Computed values

compound	space group	case	functional	remark	result
4H-SiC	P63mc	Cr on Si's site, 4H polytype, charge -2, spin 2, on the quasi-cubic site of Si, about C3v symmetry, nucleus: Si with 4 C at 1.81 to 1.90 Å, 3.08 Å from the atom with the most spin, mean of 6 alike	DD-PBE0 on HSE06 geometries	the isotropic part lacks core polarization	isotropic hyperfine constant a(²⁹Si) -11.0 MHz; ²⁹Si dipolar hyperfine coupling T (A∥ = a_iso + 2T) -0.42 MHz
α-Si3N4	-	B_i center	r²SCAN	-	Bader charge of the B atom in charge state +3 2.25 e; Bader charge of the B atom in charge state +2 1.56 e; Bader charge of the B atom in charge state -1 -0.37 e; Bader charge of the B atom in charge state -2 -1.37 e; Bader charge of the B atom in charge state -3 -1.66 e
dried amorphous SiO2, with strained, exposed Si and 1.4 free OH per nm²	-	O atom (bonded to C, and to Si of the surface) of intact adsorbed acetylacetone (enol), coverage 0.69 per nm²	PBEsol ΔSCF on r²SCAN+rVV10 geometries	not checked against measurements; one small patch, and a learned potential made the glass; the surface is metastable, as it has a lower form; at best metastable, as a reacted form is lower	ΔBE(O 1s) relative to gas-phase acacH (O bonded to C) 1.49 eV
gaseous Cu(OH)2	-	name: dihydroxocopper	binary-encounter-Bethe (BEB) theory on Hartree-Fock orbitals with an ωB97M-V threshold	not checked against measurements; its ionization threshold is unsure; Hartree-Fock's electronic state may differ from DFT's	electron-impact ionization rate constant (Maxwellian EEDF, T_e = 2 eV) 8e-17 m³/s; electron-impact ionization rate constant (Maxwellian EEDF, T_e = 3 eV) 7.8e-16 m³/s; electron-impact ionization rate constant (Maxwellian EEDF, T_e = 5 eV) 6e-15 m³/s; electron-impact ionization rate constant (Maxwellian EEDF, T_e = 10 eV) 3.5e-14 m³/s
CH3C(O)N(a) → CH2C(O)N(a) + H(a) on the Cu(111) facet	-	-	harmonic transition-state theory on RPBE//rev-vdW-DF2	-	log10 k_f(200 °C) in s⁻¹ -9.4; log10 k_f(300 °C) in s⁻¹ -5.7; log10 k_f(400 °C) in s⁻¹ -3.1; log₁₀(k_−1/s⁻¹), reverse step, per site with θ = 1 for each reacting adsorbate, T = 300 °C 8.4
amorphous AlN network	-	reaction Al-N + NH3 → Al-NH2 + H-N of one molecule with one Al-N bond, for a single typical 1.9 Å bond, target Al 4-fold coordinated by N, leaving N 4-fold by Al at 112°, 116° and 121° to the bond	PBE0-D3(BJ) on r²SCAN+rVV10 geometries	the same calculation in r2SCAN+rVV10 missed its lab check on reaction energies; a learned potential made the glass; other bonds change too; the search is unsure in glasses with a metal; the attacked bond doesn't fully break	product-state energy with the free molecule plus empty glass as the zero of energy (negative = more stable) 1.42 eV
rutile SnO2	P42/mnm	N on O's site next to a vacancy of O, in its lowest form at each charge	HSE	the supercell may bias an open shell's anisotropy; not checked against measurements	change in formation energy per unit tensile biaxial strain in the (001) plane for charge state +2 with the Fermi level at the valence band maximum -8 meV/%; dE^f/dε under [100] uniaxial tension, charge state +2, E_F = E_V -2 meV/%
reaction AlCl2(PH3)(g) + e⁻ → AlCl(PH3)⁺(g) + Cl(g) + 2e⁻	-	-	ωB97M-V//ωB97X-D3(BJ)	not checked against measurements	0 K thermochemical limit for the reaction 10.95 eV
hydroxylated m-HfO2(-111) with terminal and bridging OH coverages of 2.3 and 2.3 nm⁻²	-	surface O atom (bonded to 3 Hf, and to Si of the adsorbate; 1.2 Å below the adsorbate-free surface's top heavy atom) beside intact adsorbed Si2H6, adsorbed at a surface density of 0.76 × 10¹⁴ per cm²	PBEsol ΔSCF on r²SCAN+rVV10 geometries	its lab check passed, but had no case like this	O 1s core ionization energy (relative to the vacuum level of the surface with no adsorbate, calibrated using one experimental peak) 536.11 eV; O 1s relative binding energy (substrate line set to zero) 0.77 eV
HF-induced Si–Br bond rupture in SiH3-Br in aqueous media	-	3 additional explicit water molecules, 1 M etchant, associative mechanism	ωB97M-V/SMD//B3LYP-D4	this method missed its lab check	electronic energy of the reactant complex relative to the isolated reactants -16.7 kJ/mol; TS1 electronic energy relative to infinitely separated reactants (Si-F bond forming, 2 H transfers) -15.6 kJ/mol; ΔE_elec of the intermediate (adduct) vs. separated reactants -52.5 kJ/mol; ΔE_elec of the product complex vs. separated reactants -74.3 kJ/mol
the aqueous cleavage of the Ge-O bond of Ge(OH)2F-OGe(OH)3 (a cluster model of GeO2) by HF with H3O⁺	-	3 further explicit waters, etchant at 1 mol/L, its parts already together, associative path	ωB97M-V/SMD//B3LYP-D4	this method missed its lab check; no saddle was found, so a constrained structure stands in for it	E_elec(TS3, Ge–O cleavage) − ΣE_elec(isolated reactants) -49.8 kJ/mol
interstitial N2 molecule in a-InGaZnO of composition In:Ga:Zn = 1:1:2	-	E_F = E_CBM, with respect to N2(g), site bordering a void, geometry at charge 0: N2 molecule, both N atoms without metal bonds	HSE	a learned potential made the glass; not checked against measurements; without dispersion; one site in one model	formation energy of the defect in the 0 charge state 0.99 eV